Simulation summary

* an isolated pair of neutral K and Y atoms, lowest electronic state found: scalar-relativistic r2SCAN E_HOMO at R = 2 Å -2.60 eV, E_HOMO at R = 2.2 Å -2.78 eV, E_HOMO at R = 2.4 Å -2.84 eV, E_HOMO at R = 2.6 Å -2.77 eV, E_HOMO at R = 2.8 Å -2.64 eV, E_HOMO at R = 3 Å -2.50 eV
* the reaction Ni(tmeda)Cl2* → Ni(CH3N(CH2)CH2CH2N(CH3)CH3)Cl2* + H* on Al/Ni-terminated NiAl(110), tmeda: tetramethylethylenediamine: RPBE//rev-vdW-DF2 (remark: this method puts whole depositions too far uphill; may be bound too weakly, as this method favours another spin) energy change of the surface reaction, each species adsorbed on its own 0.50 eV
* amorphous SiO2 with 4.1 OH per nm², reaction [C11H19O2]* + Ru(tmm)(CO)3 → [C11H19O2]Ru(tmm)(CO)2* + CO (Ru(tmm)(CO)3 = tricarbonyl(trimethylenemethane)ruthenium) at a full inhibitor layer of 2,2,6,6-tetramethyl-3,5-heptanedione (enol) (bound by Hthd + OH* → C11H19O2* + H2O; 1.4 per nm²), less one molecule per cell,, 1.45 nm² cell: optB88-vdW//r2SCAN+rVV10 (remark: not checked against measurements; from a constrained structure, not a true saddle; one patch of a glass that a learned potential made; the slab has a lower form) energy of the transition state with respect to the separated reactants 3.18 eV, transition-state energy relative to the adsorbed state 4.21 eV
* gas-phase reaction MoO2Br2 + H2O2 → MoO2(OOH)Br + HBr: transition-state theory with Eckart tunneling on ωB97M-V//ωB97X-D3(BJ) (remark: this method missed its lab check on rates) log10 of the ratio of reaction rate to collision rate at 100 °C in the high-pressure limit -11.6, log10 of the ratio of reaction rate to collision rate at 200 °C in the high-pressure limit -10.3, log10 of the ratio of reaction rate to collision rate at 300 °C in the high-pressure limit -9.5, log10 of the ratio of reaction rate to collision rate at 400 °C in the high-pressure limit -8.9
* Mg substituting for Si at the (112)[1-10] symmetric tilt grain boundary in C11b MoSi2, one solute atom per 0.82 nm²: r²SCAN (remark: not checked against measurements) change in ideal work of separation per segregant atom, Rice-Wang thermodynamic model, segregant at its most favourable site on either fracture surface (negative if embrittling) -0.27 eV, Δ(2γ_int), solute at its most stable site on either fracture surface -0.05 J/m2, free-surface segregation energy ΔE_seg^FS in MoSi2, relative to the solute on a substitutional bulk site, for the most stable site on either fracture surface (negative = segregation favored) -0.77 eV
* non-crystalline In–Ga–Zn oxide with [In]:[Ga]:[Zn] = 2:1:1, O atom (bonded to 2 Ga and 2 Zn at 1.88 to 2.23 Å), defect-free, melt-quenched sample 1: r2SCAN with semicore states (remark: such values missed their lab check; a learned potential made the glass) ¹⁷O quadrupolar coupling constant C_Q 1.77 MHz
* non-crystalline In–Ga–Zn oxide with [In]:[Ga]:[Zn] = 1:1:4, O atom (bonded to 1 In, 1 Ga and 2 Zn at 1.84 to 2.24 Å), defect-free, melt-quenched sample 2: HSE06 on r2SCAN geometries (remark: such values missed their lab check; a learned potential made the glass) ¹⁷O quadrupolar coupling constant C_Q 3.48 MHz
* antipolar Pbca phase of Hf0.5Zr0.5O2 with Ga substituted on 6.25% of the cation sites and 1.56% of the O sites vacant for charge compensation, ε_xx = ε_yy = -2% referred to the polar phase's (001) plane, this phase's own lowest-energy orientation, one SQS realization, Hf15Zr15Ga2O63: r2SCAN+rVV10 ECN(Ga) 5.0, d_mean(Ga), bond length 1.985 Å, ECN(Hf) 6.8, d_mean(Hf), bond length 2.132 Å, ECN(Zr) 6.6, d_mean(Zr), bond length 2.141 Å
* non-crystalline In–Ga–Zn oxide with [In]:[Ga]:[Zn] = 1:3:6, Ga atom (bonded to 4 O; 3.39 Å from the defect) at interstitial H (charge -1; as H on metal; nearest metals Zn at 1.6 Å, Zn at 1.6 Å, In at 2.7 Å, Zn at 3.1 Å and Zn at 3.2 Å): r²SCAN (remark: not checked against measurements; a learned potential made the glass; usually not the lowest form at this charge; includes a lasting rearrangement of the glass; without the cell's charged background, about 0.2 eV higher per unit of positive charge; with the core hole its sign may differ) Ga 1s BE shift (initial state only) vs. mean Ga BE of the defect-free film -0.56 eV, initial-state Ga 1s core-level shift (CLS) from the same atom's binding energy in the pristine structure -0.42 eV
* the reaction Ru(EtCp)(dmpd)(g) + 28 O3(g) → Ru(s) + 14 CO2(g) + 10 H2(g) + 28 O2(g), dmpd: 2,4-dimethylpentadienyl: optB88-vdW//rev-vdW-DF2 (remark: this method missed its lab check, putting depositions too far uphill) reaction energy without zero-point or thermal corrections -92.85 eV, reaction free energy at 200 °C with each gas at 1 bar -109.03 eV, reaction free energy at 300 °C with each gas at 1 bar -112.14 eV, reaction free energy at 400 °C with each gas at 1 bar -115.21 eV
* P substituting for Si at the coincidence interface of Si-terminated CoSi2(111) with β-Si3N4(0001), one solute atom per 0.49 nm², matched at 4:1 surface cells, rotated by 0°, Si3N4 strained by -1.2% and -1.2%: r²SCAN (remark: not checked against measurements; an idealized interface, with no sites tried inside the Si3N4) E_seg at the most stable segregation site, relative to a substitutional site in bulk CoSi2 (negative if bound) 0.03 eV
* T-phase (P42/nmc) ZrO2 (112) film with 8 layers of metal ions and vacuum on both sides, reference cell for hkl: 3.6 × 3.6 × 5.2 Å, adsorbate loading per face: 3 HF per 37 Å²: one-shot HSE06 on r2SCAN+rVV10 orbitals and geometries (remark: not checked against measurements; it may have no barrier to the lower form; only metastable) specific surface energy (mean of both faces, relative to the crystal and free HF at 0 K) -0.97 J/m2, energy with respect to the bulk monoclinic (P21/c) phase and isolated HF at 0 K -184.2 meV per cation, energy of adsorption on the initially bare film, per HF (negative when energetically favoured) -1.984 eV
* NH2/H-terminated AlN(10-10) (one NH2 on each top-layer Al, one H on each top-layer N), F atom (in F5W; bonded to W; accepting 2 H bonds from N; one of 4 alike) of the adsorbed product of the step N-H* + WF6 → N-WF5* + HF, at a coverage of 1.08/nm²: r2SCAN ΔSCF on r2SCAN+rVV10 geometries (remark: its lab check passed, but had no case like this; the product may have lower forms) binding energy E_b of the fluorine 1s level with respect to the vacuum level of the surface without adsorbates (calibrated to one measured line) 688.71 eV
* 2×1-reconstructed (001) face of Si0.25Ge0.75 otherwise covered with hydrogen, gain peak (mostly the symmetric Si-H stretch of SiH3 bonded to Si) in the infrared difference spectrum (after less before, reacting groups only, field normal to the surface, 20 cm-1 line width) of the step Si2H6(g) → SiH3* + SiH3* (at the two atoms of one dimer (bare Si and bare Si)), cell area 2.5 nm²: r2SCAN+rVV10 (remark: not checked against measurements; this method's intensities are noisy on Si and Ge, and weak ones by twofold or more; the product may have lower forms) IR intensity increase ΔI per cell, as one line of the same peak height 42 km/mol
* gas-phase dissociation GeMe3(StBu) → GeMe2(StBu) + CH3: B2GP-PLYP-D3(BJ)//ωB97X-D3(BJ) (remark: not checked against measurements) dissociation energy at 0 K 3.25 eV
* amorphous form of InGaZnO4, O atom (neighbours Zn at 1.86 Å (which has 3 O), In at 2.04 Å (5 O), In at 2.10 Å (5 O); 3.3 Å from the defect) at an O vacancy (charge +2; the missing O was bonded to 2 In and 1 Ga; nearest metals In at 2.3 Å, Ga at 2.9 Å, In at 3.0 Å, Ga at 3.7 Å and Ga at 3.8 Å): r2SCAN with half a core hole (remark: such values missed their lab check; a learned potential made the glass) O K-edge XAS onset shift vs. the same atom in the defect-free structure 0.11 eV, O K-edge absorption centroid shift relative to the same atom without the defect -0.06 eV
* bare W(100), one impact of a neutral 15 eV He atom, incident along the normal, on a line that passes 1.16 Å from W at the top and 1.63 Å from W at the top, slab at 0 K, at the moment of the greatest force on the projectile: r2SCAN molecular dynamics (remark: one trajectory, not a mean) force acting on the projectile 24.6 eV/Å, projectile distance to the closest tungsten atom 1.23 Å, depth of the projectile relative to the highest host atom (positive below, negative above) 0.57 Å, projectile KE 0.92 eV
* monoclinic HfO2, Ir at an interstitial site, net magnetization 2 μB (q = +5), 1 μB (q = +4): r²SCAN (remark: an unsure charge correction; one charge would lose its carrier to a band; such values missed their lab check) energy of the effective phonon mode at charge +5, 1D configuration coordinate for the +5/+4 transition 28 meV, Franck–Condon energy E_FC in final charge state +4, from the ground-state geometry of initial charge state +5 0.81 eV, HR factor, q = +4, starting at the q = +5 geometry 21, energy of the effective phonon mode at charge +4, 1D configuration coordinate for the +5/+4 transition 30 meV, FWHM at 0 K of the luminescence from electron capture by a centre of charge +5 0.47 eV
* Os (P63/mmc), interstitial He at the I2 stacking fault on (0001): r²SCAN Q_Bader(He), lowest-energy fault site -0.13 e, nearest-neighbour distance of He at the lowest-energy site in the fault 1.698 Å, Bader charge of He far from the fault -0.12 e, distance between He and its closest neighboring atom, far from the fault 1.778 Å, V_rel (far from the fault) 6.0 Å^3
* gas-phase reaction W(NEtMe)5 → WH(NEtMe)4 + MeN=CHMe: ωB97M(2)//PBE0-D3(BJ) (remark: not checked against measurements) ΔH(298 K) of reaction 109.2 kJ mol⁻¹
* YAgSi (P-62m), r2SCAN lattice parameters and atomic positions: r²SCAN ballistic conductance per unit area across the (0001) plane 0.101 ×10¹⁵ S/m², ballistic conductance per unit area across the (10-10) plane 0.0563 ×10¹⁵ S/m², ballistic conductance per unit area across the (11-20) plane 0.0554 ×10¹⁵ S/m², ballistic conductance per unit area across the (10-11) plane 0.0921 ×10¹⁵ S/m²
* iridium cluster containing 4 atoms, supported on tantalum(110), most stable cluster geometry obtained, surface reaction not included: GGA-PBEsol (remark: the same calculation in r2SCAN+rVV10 missed its lab check) energy gain per atom on clustering of isolated adatoms (positive if clustering is favourable) -0.06 eV, energy cost of splitting off one atom as an isolated adatom 0.04 eV, E_form per atom (vs. bulk metal) -0.51 eV, mean adsorption energy per atom relative to free atoms (positive = exothermic) 8.89 eV, reaction energy for dissociation into adsorbed fragments of 2 and 2 atoms 0.33 eV
* gaseous InH2(OMe), name: dihydrido(methoxo)indium: ωB97X-D3(BJ) Hirshfeld partial charge on indium 0.58 e, minimum Hirshfeld atomic charge among terminal H atoms on the central In -0.13 e, most positive Hirshfeld partial charge on a single terminal H at the In centre -0.12 e, total Hirshfeld charge of the OCH₃ ligand -0.34 e
* a-InGaO (In:Ga = 1:2), O atom (bonded to 3 In; to 3 In and 1 Ga without the defect; 3.22 Å from the defect) at interstitial H (charge -1; as a hydroxyl; nearest metals Ga at 2.5 Å, In at 2.6 Å, Ga at 2.7 Å, In at 2.7 Å and In at 3.5 Å): HSE06 on r2SCAN geometries (remark: such values missed their lab check; a learned potential made the glass; metals trap two of the electrons, and in HSE06 such forms are almost never as stable as charge +1; includes a lasting rearrangement of the glass) ¹⁷O quadrupolar coupling constant C_Q 3.56 MHz